DFT results

PBEsol ΔSCF on r2SCAN+rVV10 geometries run on O-precovered Ru(0001) (0.25 ML, hcp sites, 2×2), surface Ru atom (bonded to O and 9 Ru, and to C of the adsorbate; 1.1 Å below the adsorbate-free surface's top heavy atom) beside intact adsorbed butanal, surface concentration Γ = 0.99 nm⁻² (remark: its lab check passed, but had no case like this) finished: binding energy of the Ru 3d5/2 photoemission line (zero at the Fermi level, calibrated using one measured line) = 279.99 eV, Ru 3d5/2 BE shift from the substrate signal = 0.00 eV